Calculated properties

With ωB97X-D3(BJ), we obtain for the gas-phase oxidative addition Rh(MeCp) + Cl2 → Rh(MeCp)Cl2 an internuclear distance R(Cl–Cl) of the broken bond in the product structure of 3.28 angstrom, a product Mayer bond order (MBO) for the broken Cl–Cl bond of 0.02, a product Rh-Cl bond length (bond formed by the reaction) of 2.26 angstrom, a Mayer bond order (MBO) of the newly formed Rh–Cl bond in the product of 0.87 and a q_Hirshfeld(Rh) in the product of 0.39 e.